DFT results

Crystal & System & Theory & Remark & Result \\
\hline
amorphous HfO$_{2}$ with 6.7 F atoms/nm² & P atom (bonded to 3 H, and to Hf of the surface) of intact adsorbed PH3, adsorption density 0.84 nm⁻² & PBEsol ΔSCF on r²SCAN+rVV10 geometries & not checked against measurements; one small patch, and a learned potential made the glass; the surface is metastable, as it has a lower form; a bond of the surface opens & P 2p3/2 XPS peak shift in binding energy, referenced to P with 3 bonded H neighbours in PH$_{3}$ vapour 0.16 eV \\
bare TiN (100) substrate & P atom (in C4H10O3P; bonded to 3 O and C) of reacted BuPO3H2 (split into C4H10O3P (on Ti) and H (on Ti)), adsorption density 0.56 nm⁻² & RPBE ΔSCF on r²SCAN+rVV10 geometries & not checked against measurements; other products may be lower; the hole is probably overscreened in this small cell & core-level P 2p3/2 binding-energy shift (relative to P bonded to 3 O and C in gaseous BuPO3H2, after adding the adsorbate-free surface's work function) -3.06 eV \\
silanol-terminated SiO$_{2}$ (α-cristobalite, (101) face) with 4.9 single ≡Si–OH sites per nm² & P atom (in a molecule with no bond to the surface; bonded to 3 C) of intact adsorbed PEt3, adsorption density 0.61 nm⁻² & PBEsol ΔSCF on r²SCAN+rVV10 geometries & not checked against measurements & core-level P 2p3/2 binding-energy shift (relative to P bonded to 3 C in gaseous PEt3) 0.23 eV \\